1. HfZr5O6 in P-62m: r2SCAN mixing energy relative to ZrO and HfO in the P-62m structure -6.887 meV per atom